Computed values

We ran r2SCAN on a Si dangling bond (three Si back-bonds) near the interface of SiO2 on Si0.75Ge0.25(001) coherently strained to Si (0.8 Å into the Si0.75Ge0.25 from interface 2, total charge -1, reaction: Si-H + H in a bond of the channel → bare Si + H2) (remark: one path at one site in one model; the bonds that change differ from those named; the reactants have a lower arrangement; the same calculation in HSE06 missed its lab check) and found that its energy of the initial state relative to the neutral dangling bond alone, H2 in the gas and an electron at the conduction edge of Si0.75Ge0.25 is 0.16 eV.